Computed values

compound, space group, method, volume per atom [Å³/atom]
Mg3TaO5, P21/m, r2SCAN meta-GGA, 10